Calculated properties

gaseous WCl5(OtBu) (name: (tert-butoxo)pentachlorotungsten) was studied in ωB97M-V without VV10//ωB97X-D3(BJ) (remark: not checked against measurements), where its isotropic static electronic polarizability equals 27.1 Å^3.